{"formula": "Co8Ti7Lu", "sg": "Cmmm", "case": "middle pair", "xc": "r²SCAN", "d_min(Lu–Lu) [Å]": 4.270}
{"formula": "LuY7AsP3Te4", "sg": "C2/m", "case": "far pair", "xc": "r²SCAN", "d_min(Lu–Lu) [Å]": 5.530}
{"formula": "Sr3Ca5LuAs6", "sg": "C2/m", "case": "far pair", "xc": "r²SCAN", "d_min(Lu–Lu) [Å]": 6.227}